{"formula": "Sr2Cu2ZrS5", "sg": "C2/m", "xc": "r2SCAN with spin–orbit coupling", "remark": "The undoped crystal's own electrons and holes change the coefficient by 10 μV/K or more up to 10¹⁸ per cm³ at 300 K, up to 10¹⁹ at 600 K and up to 10²⁰ at 900 K, and the second set's often at heavier doping and lower temperature too. Those values, of which some even have their sign reversed, hang on the gap, and on giving electrons and holes the same relaxation time. r2SCAN usually makes a gap too narrow. HSE06 gives these bands a gap of 0.91 eV", "undoped Seebeck coefficient with scattering by density of states (300 K) [μV/K]": -209, "undoped Seebeck coefficient with scattering by density of states (600 K) [μV/K]": -143, "undoped Seebeck coefficient with scattering by density of states (900 K) [μV/K]": -127}
{"formula": "C16H16I2O14Zn2", "sg": "C2", "case": "holes", "xc": "r2SCAN with spin–orbit coupling", "remark": "The holes are so heavy that they may hop rather than move in bands, which the calculation assumes", "Seebeck coefficient at 900 K (doping 1e+18 per cm³) [μV/K]": 721, "Seebeck coefficient at 900 K (doping 1e+19 per cm³) [μV/K]": 523, "Seebeck coefficient at 900 K (doping 1e+20 per cm³) [μV/K]": 323, "Seebeck coefficient at 900 K (doping 1e+21 per cm³) [μV/K]": 116}